Simulation summary

rhombohedral Sb2Te3(0001)/monoclinic HfSe3(001) by r²SCAN+rVV10 with HSE06 band edges → hole barrier from Sb2Te3 into HfSe3 0.609 eV, electron barrier from HfSe3 into Sb2Te3 -0.00646 eV
amorphous ZrO2–Pt3Ta interface by DFT-r2SCAN (remark: a learned potential made the glass; this method failed a lab check: effective work function on HfO₂) → eWF 4.58 eV
P6/mmm TaB2(0001) on P42/mnm Ti2N(210) by r²SCAN+rVV10 → interface separation energy 5.40 J/m2, minimum atom–atom distance between film and substrate 2.27 angstrom, ΔΦ (TaB2 relative to Ti2N) 2.20 eV
Fm-3m HoAs(100) on Pnma YCuS2(100) by r²SCAN+rVV10 → minimum atom–atom distance between film and substrate 2.66 angstrom, interfacial dipole -0.692 eV